Computed values

compound	space group	theory	remark	result
Al$_6$Cu$_3$Ni	P3m1, no. 156	DFT (PBE)	-	a 4.131 angstrom; lattice parameter c 9.919 angstrom
WO$_3$	Pm$\bar{3}$m, no. 221	DFT (r2SCAN)	doubtful	m$_h$* (harmonic average over directions) 1.645 mₑ
AlInBN$_3$	P3m1, no. 156	DFT (PBEsol)	-	mean atomic volume 10.5 Å³/atom
GaAl$_3$N$_4$	P3m1, no. 156	DFT (PBEsol)	-	mean atomic volume 10.7 Å³/atom